When Mo(HI)N adsorbed on Mo/N-terminated β-Mo2N(001) is calculated with rev-vdW-DF2, the net Bader charge on the adsorbate is -0.52 e, the work function change on adsorption (one adsorbate per 1.08 nm²) is -0.24 eV and the highest harmonic wavenumber of the adsorbate is 1729 cm-1.
When SiH2(NMe2)2 adsorbed on bare Mo(110) (adsorbed without dissociation, 0.89/nm²) is calculated with r²SCAN+rVV10, the net Bader charge on the adsorbate is -0.59 e and the work function change on adsorption is -0.99 eV.
When Al(acac)(CH3) adsorbed on Rh(111) (acac: acetylacetonate) is calculated with rev-vdW-DF2, the net Bader charge on the adsorbate is 0.22 e, the work function change on adsorption (one adsorbate per 1.01 nm²) is -0.89 eV and the highest harmonic wavenumber of the adsorbate is 3035 cm-1.
When SiH4 on α-cristobalite SiO2(101) with 4.9 F/nm² (adsorbed without dissociation, 0.61/nm²) is calculated with r²SCAN+rVV10, the net Bader charge on the adsorbate is 0.02 e and the vacuum level shift on adsorption is -0.05 eV.
When MoF6 adsorbed on bare α-Al2O3(0001) (coverage 0.73 per nm², intact) is calculated with r²SCAN+rVV10 (remark: partly dissociated, with a bond stretched by over 18%; at best metastable, as a reacted form is lower in r2SCAN+rVV10; a bond of the surface opens), the net Bader charge on the adsorbate is -0.67 e and the vacuum level shift on adsorption is 0.66 eV.
When COOH(ads) on Mo3Si(110) with Si termination is calculated with rev-vdW-DF2, the net Bader charge on the adsorbate is -0.75 e, the work function change on adsorption (one adsorbate per 1.35 nm²) is 0.08 eV and the highest harmonic wavenumber of the adsorbate is 3553 cm-1.
When acetylacetone (enol) adsorbed on a free monolayer of MoS2 (adsorbed without dissociation, 0.72/nm²) is calculated with r²SCAN+rVV10, the net Bader charge on the adsorbate is 0.00 e and the vacuum level shift on adsorption is -0.22 eV.
We ran r²SCAN+rVV10 on GeCl4 over Ru(0001) partly covered by a (2×2) O adlayer of one-quarter monolayer in hcp threefold hollows (adsorbed without dissociation, 0.99/nm²) (remark: at best metastable, as a reacted form is lower in r2SCAN+rVV10) and found that its net Bader charge on the adsorbate is -0.02 e and its work function change on adsorption is -0.40 eV.
We ran r²SCAN+rVV10 on SiH2(NHtBu)2 adsorbed on bare NiSi(010), in the setting Pnma, whose b is the shortest axis (adsorbed without dissociation, 0.44/nm²) (remark: the thin slab distorts; the surface is metastable, as it has a lower form) and found that its net Bader charge on the adsorbate is -0.14 e and its work function change on adsorption is -0.87 eV.
When an adsorbed I atom on the Si-terminated tetragonal MoSi2(112) surface precovered with 16.9 Si atoms/nm² (lateral cell area: 1.24 nm²) is calculated with rev-vdW-DF2 (remark: the surface itself rearranges; the layer rearranges into a lower form than its reference; the layer has a lower arrangement that the search missed), the net Bader charge on the adsorbate is -0.45 e, the work function change on adsorption is -0.05 eV and the highest harmonic wavenumber of the adsorbate is 129 cm-1.
We ran rev-vdW-DF2 on CH2CH(CH2)OH/Ir(111) and found that its net Bader charge on the adsorbate is -0.19 e, its work function change on adsorption (one adsorbate per 1.03 nm²) is -0.95 eV and its highest harmonic wavenumber of the adsorbate is 3554 cm-1.
When EtSH adsorbed on hydroxylated monoclinic HfO2(-111), with 2.3 terminal OH and 2.3 bridging OH per nm² (coverage 0.76 per nm², intact) is calculated with r²SCAN+rVV10, the net Bader charge on the adsorbate is 0.04 e and the vacuum level shift on adsorption is -0.30 eV.
We ran r²SCAN+rVV10 on hexafluorobutadiene adsorbed on Si(111), with one CH3 on each top Si atom (coverage 0.87 per nm², intact) and found that its net Bader charge on the adsorbate is -0.03 e and its vacuum level shift on adsorption is -0.03 eV.
We ran r²SCAN+rVV10 on Bi(OtBu)3 adsorbed on bare Cu(111) (adsorbed without dissociation, 0.67/nm²) and found that its net Bader charge on the adsorbate is -0.62 e and its work function change on adsorption is -1.29 eV.
When trimethyl(pyrrolidino)silane adsorbed on Co(0001), with a full layer of H in fcc hollows (coverage 1.19 per nm², intact) is calculated with r²SCAN+rVV10, the net Bader charge on the adsorbate is 0.01 e, the work function change on adsorption is -0.44 eV and the magnitude of the adsorbate's Hirshfeld spin moment is 0.01 μB.
When aniline adsorbed on hydroxylated anatase TiO2(001), with 4.7 terminal OH per nm² (adsorbed without dissociation, 0.78/nm²) is calculated with r²SCAN+rVV10 (remark: the real surface's reconstruction is left out), the net Bader charge on the adsorbate is 0.16 e and the vacuum level shift on adsorption is -0.54 eV.
We ran rev-vdW-DF2 on AlF2 adsorbed on W(110) and found that its net Bader charge on the adsorbate is 0.06 e, its work function change on adsorption (one adsorbate per 1.14 nm²) is 0.53 eV and its highest harmonic wavenumber of the adsorbate is 816 cm-1.
We ran rev-vdW-DF2 on SiH2 on the silicon-terminated (021) surface of C49-phase TiSi2 (lattice parameters a < c < b) and found that its net Bader charge on the adsorbate is -0.23 e, its work function change on adsorption (one adsorbate per 1.36 nm²) is -0.20 eV and its highest harmonic wavenumber of the adsorbate is 2127 cm-1.
When CH4 adsorbed at the bare (10-10) facet of GaN (adsorbed without dissociation, 1.01/nm²) is calculated with r²SCAN+rVV10, the net Bader charge on the adsorbate is 0.00 e and the vacuum level shift on adsorption is -0.30 eV.
We ran r²SCAN+rVV10 on SiMe3Cl adsorbed on bare α-MoO3(010) (adsorbed without dissociation, 0.77/nm²) (remark: at best metastable, as a reacted form is lower in r2SCAN+rVV10) and found that its net Bader charge on the adsorbate is 0.04 e and its vacuum level shift on adsorption is -0.47 eV.
When SiHF2 adsorbate on PtSi(011) with Si termination, indexed with axes b < a < c is calculated with rev-vdW-DF2, the net Bader charge on the adsorbate is -0.02 e, the work function change on adsorption (one adsorbate per 1.58 nm²) is 0.12 eV and the highest harmonic wavenumber of the adsorbate is 2164 cm-1.
When ZrCp(NMe2)3 adsorbed on bare TiN(100) (adsorbed without dissociation, 0.86/nm²) is calculated with r²SCAN+rVV10, the net Bader charge on the adsorbate is -0.39 e and the work function change on adsorption is -0.29 eV.
We ran rev-vdW-DF2 on NH2N_ad on N-term. ε-TaN(10-11) and found that its net Bader charge on the adsorbate is -0.90 e, its work function change on adsorption (one adsorbate per 1.12 nm²) is -0.54 eV and its highest harmonic wavenumber of the adsorbate is 3397 cm-1.
When an atom of hydrogen bound to the aluminum-terminated (100) face of RuAl already covered with 20.5 oxygen atoms per square nanometer (lateral cell area: 1.07 nm²) is calculated with rev-vdW-DF2 (remark: the surface itself rearranges; an adsorbed state may be short-lived; the layer has a lower arrangement that the search missed; may include a further rebuilding of the surface), the net Bader charge on the adsorbate is -0.38 e, the work function change on adsorption is 0.00 eV and the highest harmonic wavenumber of the adsorbate is 1322 cm-1.